According to HSE06 hybrid DFT, tetragonal Ta4Mo (I4/m) (remark: doubtful: it includes the strain energy of another functional's geometry) has a formation enthalpy of -0.1 eV per atom.

According to HSE06 hybrid DFT, cubic CaF2 (Fm-3m) (+1% [110] uniaxial strain) has a calculated electronic band gap of 9.4 eV. Measurements on unstrained CaF2 (Fm-3m) find a band gap of 12.2 eV.

At the r2SCAN meta-GGA level, monoclinic Zn2PCl2 (C2/m) shows a volumetric mass density of 3.711 g/cm3, an average distance from each atom to its closest neighbor of 2.287 Å, a length of lattice vector a of 9.081 Å, a b-axis lattice constant of 7.373 Å, a c of 6.844 Å and a lattice parameter β (conventional cell) of 114.7 °.

At the DFT (PBEsol) level, rhombohedral Ag2CaSrCl6 (R3) shows a lowest q = 0 optical phonon frequency ν_opt (minus sign if imaginary) of 46.97 cm-1, an average ε∞ of 3.495, a polarization-averaged long-wavelength refractive index of 1.869 and a birefringence (ne − no) of 0.006.

At the r2SCAN meta-GGA level, tetragonal In4PAsN2 (P-42m) shows a calculated electronic band gap of 0.0 eV.

According to WC, Rb4SSe (P4/mmm) (+1% biaxial strain in the (001) plane) has an E(ε) − E(0) of 0.721 meV atom⁻¹ and a mean in-plane stress (negative in compression) of 0.313 GPa.

At the r²SCAN+D3(BJ)+SOC level, trigonal HgCd2S2Te (P3m1) shows a formation enthalpy of -0.5 eV per atom.

According to DFT (PBEsol), Ag2CaSiSSe3 (Cm) has a cell volume per atom of 24 Å³ per atom.